Crystal & Symmetry & Case & Method & Remark & Result \\
\hline
fluorinated bixbyite In$_{2}$O$_{3}$(111) with a bridging fluorine density of 3.4 × 10¹⁴ cm⁻² & - & - & PBEsol ΔSCF on r2SCAN+rVV10 geometries & its lab check passed, but had no case like this & core-level O 1s binding energy (interior line, about 4 Å deep, from the vacuum level, calibrated to one measured line) 535.58 eV \\
α-aluminum oxide & R$\bar{3}$c & native O interstitial paired with H at an interstitial site ($\mathrm{O_{i}}$–$\mathrm{H_{i}}$), charge 0, spin 1/2, about C1 symmetry, nucleus: Al with 6 O at 1.82 to 2.04 Å, 2.31 Å from the atom with the most spin & DD-PBE0 on HSE06 geometries & this charge is never the stable one & quadrupole coupling eQVzz/h of ²⁷Al 6.62 MHz; net spin on the atom (in its Voronoi cell) -0.007 electrons \\
molybdenum & Im$\bar{3}$m & pure shear stress on the (110) plane in the [1$\bar{1}$1] direction & r2SCAN meta-GGA & - & volume change (at 18.8% shear strain) 1.3 %; volume change (at 21% shear strain) 1.6 %; volume change (at 24.5% shear strain) 2.0 % \\
GaEt3 adsorbed on hydroxylated monoclinic HfO2(-111), with 2.3 terminal OH and 2.3 bridging OH per nm² & - & coverage 0.76 per nm², intact & HSE06-D3//r2SCAN+rVV10 & not checked against measurements & adsorption energy (negative if bound) -1.71 eV \\
amorphous InGaZnO$_{4}$ with 6.9 OH groups/nm² & - & surface O atom (bonded to H and Ga, and to Hf of the adsorbate; 0.7 Å below the adsorbate-free surface's top heavy atom) beside intact adsorbed HfCp(NMe2)3, adsorbate coverage of 0.86 per nm² & HSE06 ΔSCF on r2SCAN+rVV10 geometries & its lab check passed, but had no case like this; one small patch, and a learned potential made the glass; the surface is metastable, as it has a lower form & core-level O 1s binding energy (from the vacuum level of the adsorbate-free surface, calibrated to one measured line) 536.55 eV; core-level O 1s binding-energy shift (relative to the substrate's own line) 2.01 eV \\
Pt(111) (clean surface) & - & MoCl5 adsorbed on a full inhibitor layer of bis(dimethylamino)dimethylsilane (bound by SiMe2(NMe2)2 → SiC6H17N2* + ½ H2; 1.2 per nm²), cell footprint 1.67 nm², gas pressure set to 10 Pa & transition-state theory on r2SCAN+rVV10 & not checked against measurements; with estimated vibrations & log10 of the equilibrium fractional coverage by the intact molecule, ignoring reactions (400 °C) 0.0 \\
Si(100)-(2×1) slab fully F-capped at the dimers, one F per dimer atom & - & etch step (*Si)2GeF2 → the surface without it + GeF2(g) (GeF2 leaving; once the site has reacted with 1 F2; Ge in place of the reacting Si atom), periodic surface cell, 1.18 nm² in area & HSE06-D3(BJ)//r2SCAN+rVV10 & r2SCAN+rVV10 missed its lab check on barriers & activation barrier 2.11 eV; reverse barrier (from the adsorbed products) 0.28 eV; overall barrier (largest rise from any state to a later one, desorption included) 2.41 eV \\
the reaction PF* → F* + P* on Si-terminated tetragonal MoSi2(112) & - & - & harmonic transition-state theory on RPBE//rev-vdW-DF2 & - & log10 of the forward rate constant in s⁻¹ (200 °C) 8.2; log10 of the forward rate constant in s⁻¹ (300 °C) 9.0; log10 of the forward rate constant in s⁻¹ (400 °C) 9.6 \\
bare Cu(111) & - & reaction HfCp(NMe2)3 → Hf(NMe2)3* + C5H5* (HfCp(NMe2)3 = (cyclopentadienyl)tris(dimethylamido)hafnium), 0.88 nm² cell & optB88-vdW//r2SCAN+rVV10 & r2SCAN+rVV10 missed its lab check on barriers; a lower path may exist; crowded by its periodic images & activation barrier (from the adsorbed state) 1.05 eV; transition-state energy (relative to the separated reactants) 0.04 eV \\
proton dissociation step [Al(C$_{2}$HO$_{4}$)(H$_{2}$O)$_{4}$]^2+ <=> [Al(C$_{2}$O$_{4}$)(H$_{2}$O)$_{4}$]^+ + H^+ in water & - & ligand, in any protonation state: oxalate & ωB97M-V/SMD//B3LYP-D4 with 12 explicit outer waters plus a DLPNO-CCSD(T) correction found without them & the same calculation in ωB97M-V/SMD missed its lab check; the method's mean absolute error on like measurements is 1.9 log units & pKa at 25 °C -6.8 \\
aluminum vacancy at a C15-structured Al$_{2}$Ca surface with (100) orientation and an outermost Ca layer & - & ideal surface with the energetically preferred termination & RPBE & not checked against measurements; its lowest form is Ca vacancy plus Ca on Al's site; this ideal face wouldn't be stable in equilibrium & effective formation energy (against the bulk, stoichiometric crystal at 300 °C) 0.31 eV \\
W(110) (clean surface) & - & reaction Hf(NMe2)4 → Hf(NMe2)3* + NMe2* (Hf(NMe2)4 = tetrakis(dimethylamido)hafnium) at a full inhibitor layer of thiophene (bound by thiophene → C4H4S*; 2.7 per nm²), cell footprint 1.48 nm², gas pressure set to 10 Pa & transition-state theory on rev-vdW-DF2//r2SCAN+rVV10 & not checked against measurements; other bonds change too; the product can fall back, so it assumes a further step that takes 1 s; with estimated vibrations & log10 of the net rate per site in s⁻¹, ignoring competing reactions (150 °C) -16.4; log10 of the net rate per site in s⁻¹, ignoring competing reactions (250 °C) -14.6; log10 of the net rate per site in s⁻¹, ignoring competing reactions (350 °C) -14.2 \\
(101) surface of α-cristobalite SiO$_{2}$ with 4.9 Q³ silanols/nm² & - & loss peak (mostly the O-H stretch of OH bonded to Si) in the infrared difference spectrum (after less before, reacting groups only, field normal to the surface, 20 cm-1 line width) of the step O-H* + SiPh(OMe)3 → O-SiPh(OMe)2* + MeOH, computational cell 1.6 nm² in area & r2SCAN+rVV10 & such values missed their lab check in r2SCAN+rVV10; the product may have lower forms & harmonic wavenumber 3772 cm-1 \\
amorphous indium-gallium oxide (3:1 In:Ga) & - & O atom (bonded to 3 In; 3.08 Å from the defect) at an O vacancy (charge +2; the missing O was bonded to 1 In and 2 Ga; nearest metals Ga at 2.0 Å, Ga at 2.1 Å, In at 2.2 Å, Ga at 3.2 Å and In at 3.2 Å) & r2SCAN meta-GGA & such values missed their lab check; a learned potential made the glass & quadrupole coupling C_Q of ¹⁷O 3.89 MHz; field-gradient asymmetry η 0.50 \\
surface-bound SiH$_{3}$ on the (0001) facet of ruthenium & - & slab area 1.02 × 10⁻¹⁴ cm² per cell & RPBE//rev-vdW-DF2 & at best metastable in rev-vdW-DF2 & mean formation energy per adsorbate (2.0 per nm², against SiH4(g) and H2(g)) -1.93 eV; mean formation energy per adsorbate (2.9 per nm², against SiH4(g) and H2(g)) -1.83 eV; mean formation energy per adsorbate (3.9 per nm², against SiH4(g) and H2(g)) -1.76 eV; mean formation energy per adsorbate (4.9 per nm², against SiH4(g) and H2(g)) -1.68 eV \\
wurtzite GaN & P63mc & interstitial Ti, in its lowest form at each charge & r2SCAN meta-GGA & not checked against measurements & lowest principal value of the elastic dipole (positive if it expands the crystal) (charge +2, Fermi level at the valence band top) 11.0 eV; middle principal value of the elastic dipole (positive if it expands the crystal) (charge +2, Fermi level at the valence band top) 22.5 eV; highest principal value of the elastic dipole (positive if it expands the crystal) (charge +2, Fermi level at the valence band top) 22.5 eV \\
the gas-phase dissociative ionization e⁻ + SbH2(OEt) → SbH(OEt) + H⁺ + 2 e⁻ & - & - & PBE0-D3(BJ)//ωB97X-D3(BJ) & not checked against measurements & thermochemical threshold energy at 0 K 16.29 eV \\
Mo(NH$_{2}$)Br$_{4}$_ads → MoBr$_{4}$_ads + NH$_{2}$_ads on Mo$_{2}$N(001) (β phase, Mo/N surface termination) & - & - & RPBE//rev-vdW-DF2 & this method puts whole depositions too far uphill & reaction energy (each species adsorbed separately) -0.23 eV \\
reaction Ru(CH3C(CH2)C(CH2)CH2)* → Ru* + CH3C(CH2)C(CH2)CH2* on Ru/Si-terminated CsCl-type RuSi(110) & - & - & rev-vdW-DF2 & a much lower path may exist; DFT didn't follow the whole path & Ru-C distance in the transition state (breaking bond) 2.12 Å; magnitude of the transition state's imaginary frequency (rigid slab) 139 cm-1; net Bader charge on the adsorbate in the transition state -0.64 e; zero-point correction to the forward barrier -0.08 eV \\
gas-phase reaction P(SiMe3)Cl2 → PCl2 + SiMe3 & - & - & a collision-limit estimate on PBE0-D3(BJ) & not checked against measurements & log10 of an upper bound on the high-pressure rate constant in s⁻¹ (200 °C) -10.9; log10 of an upper bound on the high-pressure rate constant in s⁻¹ (300 °C) -5.7; log10 of an upper bound on the high-pressure rate constant in s⁻¹ (400 °C) -2.0 \\
the aqueous oxidation of the Si-Si bond of Si(SiH3)F2-SiH3 (a cluster model of silicon) by H2O2 with H3O⁺ & - & 3 further explicit waters, etchant at 1 mol/L, its parts already together, multistep oxidation & ωB97M-V/SMD//B3LYP-D4 & this method missed its lab check; the change with temperature is unreliable & Gibbs energy barrier at 80 °C (largest rise from the reactants or any minimum reached first) 93.9 kJ/mol; log10 of the Eyring rate per bond in s⁻¹ (80 °C, 1 mol/L of preassociated etchant) -1.0 \\
the sublimation 1/4 Cu4(C6H15SSi)4(s) → CuC6H15SSi(g) (C6H15SSi has SMILES CC(C)(C)[Si](C)(C)[S-]) & - & molecular crystal, space group P-1, 2 formula units per primitive cell & rev-vdW-DF2 & this method missed its lab check on differences between like compounds; this functional's sublimation energies depend on the pseudopotentials & static sublimation energy (no vibrations) 262.1 kJ/mol; sublimation enthalpy at 298 K (estimated as the static energy minus 2RT) 257.2 kJ/mol \\
the gas-phase dissociative electron attachment e⁻ + GeMe3(iPr) → GeMe2(iPr)⁻ + CH3 & - & - & r2SCAN-D4//ωB97X-D3(BJ) & not checked against measurements & thermochemical threshold energy at 0 K 1.92 eV \\
SiH$_{2}$N(CH$_{3}$)$_{2}$* → SiHN(CH$_{3}$)$_{2}$* + H* on the Si-terminated tetragonal WSi$_{2}$(112) surface & - & - & harmonic transition-state theory on rev-vdW-DF2 & this method missed its lab check on barriers; the surface itself rearranges & log10 of the backward rate constant in s⁻¹ (300 °C, per site at unit coverages) 8.0 \\